Simulation summary

When inverse spinel cobalt ferrite (space group Imma) (transition: Curie) is calculated with r²SCAN linear response, Monte Carlo, the T$_C$ from linear-response J$_{ij}$ is 848 K. In experiments on CoFe2O4 (spinel, Fd-3m), the Curie temperature is 793 K (approximate). When Co3F8 (space group Cmmm) (transition: Curie) is calculated with PBE+U linear response, Monte Carlo, the T$_C$ from linear-response J$_{ij}$ is 155 K. We ran the spins' linear response (PBE+U, then classical Monte Carlo) on hexagonal GdCo$_3$Ni$_2$ (space group P6/mmm) (transition: Curie) and found that its T$_C$ from linear-response J$_{ij}$ is 841 K. When YMn3CoB (space group P6/mmm, No. 191) (transition: Curie) is calculated with r²SCAN linear response, Monte Carlo, the T$_C$ from linear-response J$_{ij}$ is 800 K. We ran r²SCAN linear response, Monte Carlo on cubic CuCoCr$_4$S$_8$ (space group F-43m) and found that its T$_C$ from linear-response J$_{ij}$ is 339 K. We ran r²SCAN linear response, Monte Carlo on CuFeCr4S8 (space group F-43m) (transition: Curie) and found that its T$_C$ from linear-response J$_{ij}$ is 348 K. Experimentally, Cu0.5Fe0.5Cr2S4 (alloy, spinel, Fd-3m) has a Curie temperature of 340 K (polycrystal, measured at 5 kOe). When full-Heusler Co$_2$MnSb (transition: Curie) is calculated with r²SCAN linear response, Monte Carlo, the T$_C$ from linear-response J$_{ij}$ is 1304 K. When rhombohedral KLaRu$_2$O$_6$ (space group R32) (transition: Curie) is calculated with r²SCAN linear response, Monte Carlo, the T$_C$ from linear-response J$_{ij}$ is 530 K. We ran PBE linear response, Monte Carlo on cubic FeIrGe (space group F-43m) (transition: Curie) and found that its T$_C$ from linear-response J$_{ij}$ is 731 K. When Ac4NiMn3O12 (space group R-3) (transition: Curie) is calculated with r²SCAN+U linear response, Monte Carlo, the T$_C$ from linear-response J$_{ij}$ is 472 K. We ran r²SCAN linear response, Monte Carlo on low-temperature phase manganese bismuth (space group P6$_3$/mmc) (transition: Curie) and found that its T$_C$ from linear-response J$_{ij}$ is 675 K. Experiment gives MnBi (P63/mmc) a Curie temperature of 630 K (hexagonal). When rhombohedral SrLaCoFeO$_6$ (space group R3) (transition: Curie) is calculated with r²SCAN+U linear response, Monte Carlo, the T$_C$ from linear-response J$_{ij}$ is 496 K. We ran r²SCAN linear response, Monte Carlo on triclinic NiMn$_2$FeO$_6$ (space group P1) (transition: Curie) and found that its T$_C$ from linear-response J$_{ij}$ is 587 K. We ran PBE linear response, Monte Carlo on tetragonal AgMnTe$_2$ (space group I-42d) (transition: Curie) and found that its T$_C$ from linear-response J$_{ij}$ is 387 K.